Crystal; Space group; Case; Theory; Remark; Result
HZO; Cmmm, orthorhombic; Al_i; r2SCAN with HSE06 band edges + a polaron self-interaction correction; "a lower state may be missing; such peaks were too low in GaN"; luminescence band maximum for radiative capture of a hole by the defect with charge +2 3.43 eV
L12 Pd3Ti; -; r²SCAN geometry; r2SCAN; -; "ballistic conductance per unit area across the (001) plane 0.236 ×10¹⁵ S/m²; ballistic conductance per unit area across the (110) plane 0.240 ×10¹⁵ S/m²; ballistic conductance per unit area across the (111) plane 0.239 ×10¹⁵ S/m²"
an isolated pair of neutral Kr and Sn atoms; -; lowest electronic state found, the interaction energy over the bare nuclei's repulsion; scalar-relativistic r2SCAN; not checked against measurements; "screening function at r = 0.3 Å 0.123; screening function at r = 0.35 Å 0.0982; screening function at r = 0.4 Å 0.0790; screening function at r = 0.45 Å 0.0626; screening function at r = 0.5 Å 0.0506; screening function at r = 0.6 Å 0.0347"
bare tungsten(110); -; "reaction [C5H7O2]* + Hf(MeCp)2Me(OMe) → Me* + [C5H7O2]Hf(MeCp)2(OMe)* (Hf(MeCp)2Me(OMe) = methoxo(methyl)bis(methylcyclopentadienyl)hafnium) at a full inhibitor layer of acetylacetone (enol) (bound by Hacac → C5H7O2* + ½ H2; 2.7 per nm²), 1.48 nm² surface unit cell, gas-phase pressure of 10 Pa"; transition-state theory on rev-vdW-DF2//r2SCAN+rVV10; "not checked against measurements; an unconfirmed saddle; with estimated vibrations"; "common logarithm of the net per-site reaction rate in s⁻¹ at 150 °C, competition from other reactions ignored -30.4; common logarithm of the net per-site reaction rate in s⁻¹ at 250 °C, competition from other reactions ignored -25.6; common logarithm of the net per-site reaction rate in s⁻¹ at 350 °C, competition from other reactions ignored -22.3"
amorphous SiO2 with 4.1 OH per nm²; -; "tetrakis(dimethylamido)molybdenum adsorbed on a full inhibitor layer of acetic acid (bound by AcOH + OH* → C2H3O2* + H2O; 3.4 per nm²), less one molecule per cell,, 1.45 nm² cell"; HSE06-D3(BJ)//r2SCAN+rVV10; "not checked against measurements; one patch of a glass that a learned potential made; the slab has a lower form"; molecular adsorption energy (negative if bound) -0.49 eV
oxygen vacancy near the a-SiO2/a-InGaZnO4 interface; -; 0.8 Å into the amorphous InGaZnO4 from interface 1, total charge 0, reaction: among the atoms of the O vacancy + H2, a step that breaks Ga-H, In-O, In-O, In-Si and O-H and forms Ga-H, In-O, In-O and Si-H; HISS; "one path at one site in one model; a more direct path may be much lower; not checked against measurements"; transition-state energy, ETS, with the bare neutral site and H2 in the gas phase as the energy zero 1.11 eV
gas-phase dissociative ionization e⁻ + RhMe(CO) → Rh(CO) + CH3⁺ + 2 e⁻; -; -; CCSD(T)//ωB97X-D3(BJ); "not checked against measurements; some of this molecule's thresholds have a large triples correction"; Eth (thermochemical, 0 K) 12.21 eV
substitution of Si by Co at the coincidence interface formed by the Si-terminated (111) surface of CoSi2 and the (0001) surface of β-Si3N4; -; one antisite atom per 0.49 nm², 4:1 coincidence of surface cells, 0° rotation, Si3N4 strained by -1.2% and -1.2%; RPBE; "not checked against measurements; an idealized interface, with no sites tried inside the Si3N4; the antisite atom relaxes over 1 Å off that site"; E_seg,min (from a substitutional site in bulk CoSi2, negative if bound) -0.27 eV
clean amorphous InGaZnO4; -; "F atom (bonded to Ga of the surface; F-surface Ga 1.76 Å) of reacted XeF2 (split into Xe (on Zn) and 2 × F (on Ga)), surface coverage 0.86 nm⁻²"; r2SCAN on r2SCAN+rVV10 geometries; "one small patch, and a learned potential made the glass; other products may be lower"; "F Bader charge (ground state) -0.73 e; Q_Bader of F (final state, incl. core-hole charge) 0.02 e; Bader electrons gained by the adsorbate upon core-hole creation (overestimates the charge transfer) 0.22"
In-Zn-O in the amorphous phase (In:Zn at. ratio 1:2); -; "O atom (bonded to 2 In and 2 Zn; 3.84 Å from the defect) at interstitial H (charge +1; as a hydroxyl; nearest metals Zn at 2.3 Å, Zn at 2.4 Å, In at 2.4 Å, Zn at 2.4 Å and In at 2.8 Å)"; HSE06 on r2SCAN geometries; "such values missed their lab check; a learned potential made the glass"; ¹⁷O C_Q 1.38 MHz
a 4-layer stack of WSe2 in AbA CaC AbA BaB stacking; -; sites lettered from the bottom, anions in capitals; rev-vdW-DF2 with spin-orbit coupling; not checked against measurements; "Ev(Γ) vs. top-surface vacuum level -5.069 eV; wavefunction weight on layer 1 from the bottom at the valence band edge Ev 8 %; wavefunction weight on layer 2 from the bottom at the valence band edge Ev 34 %; wavefunction weight on layer 3 from the bottom at the valence band edge Ev 45 %; wavefunction weight on layer 4 from the bottom at the valence band edge Ev 13 %; CBM energy at 0.56 of the distance from Γ to K, referenced to the top-surface vacuum level -4.121 eV"
Cd–Sn pair (neutral atoms, isolated); -; lowest electronic state found, positive when Sn carries the partial positive charge; scalar-relativistic r2SCAN; -; "dipole at 2.4 Å internuclear separation -1.86 D; dipole at 2.6 Å internuclear separation -2.01 D"
amorphous phase of In2O3; -; reaction In-O + H2O → In-OH + H-O of one molecule with one In-O bond, product state at one 2.02 Å bond chosen for a low-energy transition state, attacked In bonded to 6 O, leaving O bonded to 3 In at 98° and 138° to that bond; r2SCAN+rVV10; "a learned potential made the glass; other bonds change too; the attacked bond doesn't fully break"; "net charge on the attacked In by Bader partitioning 1.92 e; Bader charge of the leaving oxygen -1.32 e; Bader effective charge of the O atom originating from the molecule -1.34 e; partial charge (Bader) on the transferred H 0.65 e"
TiN(001)–monoclinic ZrO2(010)–TiN(001) sandwich structure; -; mean line of the regular Ti atoms inside the electrode in a stack; PBEsol ΔSCF on r2SCAN geometries; "one small model of the interface; the stack has a lower, rebuilt form"; Ti 2p3/2 XPS peak position in binding energy (EF = 0, calibrated to one measured peak) 455.56 eV
gallium(III) nitride; -; (V_Ga + H_i) complex, spin magnetic moments of 2 and 1 μB in charge states 0 and -1, respectively; DD-r2SCAN; "the spin is unsure; such values missed their lab check"; "lattice relaxation energy in charge state 0, starting from the relaxed structure of charge state -1 0.57 eV; HR factor, q = 0, starting at the q = -1 geometry 14; effective phonon frequency ħΩ for charge state 0 in the 0/-1 configuration coordinate diagram 35 meV; lattice relaxation energy in charge state -1, starting from the relaxed structure of charge state 0 0.65 eV; HR factor, q = -1, starting at the q = 0 geometry 15; effective phonon frequency ħΩ for charge state -1 in the 0/-1 configuration coordinate diagram 37 meV"
the aqueous cleavage of the Si-H bond of Si(SiH3)(OH)2-H (a cluster model of silicon) by F⁻; -; 3 further explicit waters, etchant at 1 mol/L, associative path; ωB97M-V/C-PCM//B3LYP-D4; this method missed its lab check; "complexation free energy at 25 °C (reactant complex minus separated reactants) 9.8 kJ mol⁻¹; Gibbs free energy of the first transition state (Si-F bond formation) relative to the separated reactants at 25 °C 32.0 kJ mol⁻¹; Gibbs free energy of the first intermediate (adduct) relative to the separated reactants at 25 °C 20.3 kJ mol⁻¹; ΔG of TS2 vs. separated reactants (Si–H cleavage, 25 °C) 54.5 kJ mol⁻¹; free energy of intermediate 2, with the bond cleaved and a new group on the centre, relative to the isolated reactants at 25 °C 47.3 kJ mol⁻¹; free energy of the H-transfer transition state TS3 relative to the isolated reactants at 25 °C 57.5 kJ mol⁻¹"
anatase TiO2; I41/amd; interstitial Ta; HSE06; "a lower state may be missing; spin-orbit coupling matters here, and is left out; less sure for a partly filled d or f shell; an unsure finite-size correction; a charge may not be stable; the host's gap is unsure; this method missed its lab check"; "(4+/5+) defect level above the top of the valence band 3.51 eV; (4+/5+) defect level below the bottom of the conduction band 0.17 eV"
He–In pair (neutral atoms, isolated); -; head-on approach along the lowest potential curve found, at the stated c.m. energy; scalar-relativistic Hartree-Fock; not checked against measurements; "closest-approach distance at 1000 eV 0.281 Å; closest-approach distance at 3000 eV 0.1588 Å"
the gas-phase dissociative ionization e⁻ + GeF3Br → GeF2Br + F⁺ + 2 e⁻; -; -; r2SCAN-D4//ωB97X-D3(BJ); not checked against measurements; Eth (thermochemical, 0 K) 22.59 eV
the gas-phase dissociation ZrI4 → ZrI3 + I; -; -; CCSD(T)//ωB97X-D3(BJ); not checked against measurements; dissociation energy at 0 K 3.36 eV
bare α-Al2O3(0001); -; "C atom (in C5H5; bonded to H and 2 C; one of 4 alike) of reacted ZrCp(NMe2)3 (split into C6H18N3Zr (on Al and O) and C5H5 (on Al)), coverage 0.73 per nm²"; r2SCAN+rVV10; other products may be lower; "d(C–H) 1.08 Å; d_min(C–C) 1.38 Å; max. C-C bond distance 1.42 Å; z − z(top heavy atom of the adsorbate-free surface) 3.2 Å"
Cu–Ag pair (neutral atoms, isolated); -; head-on approach along the lowest potential curve found, at the stated c.m. energy; scalar-relativistic PBE0; not checked against measurements; "closest-approach distance at 1 eV 1.849 Å; closest-approach distance at 3 eV 1.745 Å; closest-approach distance at 10 eV 1.561 Å; closest-approach distance at 30 eV 1.345 Å; closest-approach distance at 100 eV 1.083 Å; closest-approach distance at 300 eV 0.841 Å"
SiO2 on Si0.75Ge0.25(110) strained to Si; -; "Ge atom (bonded to 3 Si at 2.38 to 2.39 Å and 1 Ge at 2.44 Å; 6.8 Å into the Si0.75Ge0.25 from the interface) in a stack"; HSE06; one small model of the interface; germanium partial atomic charge (IAO scheme, ground state) -0.06 e
gas-phase dissociative ionization e⁻ + Zr(vinyl)Cl3 → Zr(vinyl)Cl2⁺ + Cl + 2 e⁻; -; -; B2GP-PLYP-D3(BJ)//ωB97X-D3(BJ); not checked against measurements; Eth (thermochemical, 0 K) 11.96 eV